Calculated properties

r2SCAN gives V6C5 (Cmmm) (without spin polarization) a mass per unit volume of 5.80 g/cm³, a cohesive energy per atom of 6.54 eV atom⁻¹ and a density of states at the Fermi level of 0.563 per eV per atom.
r2SCAN gives TiGeRuO6 (P-1) a mass per unit volume of 5.79 g/cm³, an energy relative to competing phases of 11 meV/atom and a cohesive energy per atom of 5.65 eV atom⁻¹.
r2SCAN predicts that Y2SbTe2 (Ibam) has a mass per unit volume of 5.86 g/cm³, an energy relative to competing phases of 81 meV/atom, a cohesive energy per atom of 4.50 eV atom⁻¹ and a density of states at the Fermi level of 0.08 per eV per atom.
r²SCAN+rVV10 predicts that CuCdSi3As5 (P1) has a mass per unit volume of 4.86 g/cm³, an energy relative to competing phases of 27 meV/atom, a cohesive energy per atom of 3.63 eV atom⁻¹ and a density of states at the Fermi level of 0.02 per eV per atom.
r2SCAN gives Mn7C (Cmcm) a mass per unit volume of 6.23 g/cm³, an energy relative to competing phases of 27 meV/atom, a cohesive energy per atom of 3.80 eV atom⁻¹ and a density of states at the Fermi level of 0.49 per eV per atom.
r2SCAN gives Ca3HfAu4InBi3 (P-43m) a mass per unit volume of 9.71 g/cm³, a cohesive energy per atom of 3.56 eV atom⁻¹ and a density of states at the Fermi level of 0.204 per eV per atom.
r²SCAN+U gives Cu3WO5 (Pc) a mass per unit volume of 6.31 g/cm³ and an energy relative to competing phases of 69 meV/atom.
r2SCAN predicts that Ta2B2C (P-6m2) has a mass per unit volume of 13.09 g/cm³, an energy relative to competing phases of 10 meV/atom, a cohesive energy per atom of 7.90 eV atom⁻¹ and a density of states at the Fermi level of 0.08 per eV per atom.